Within DFT (r2SCAN), monoclinic thorium dinitride (C2/c) is found to have a heat of formation of -1.27 eV atom⁻¹.
Within DFT (r2SCAN), Li5Fe4As4 (P4mm) is found to have a heat of formation of -0.41 eV atom⁻¹.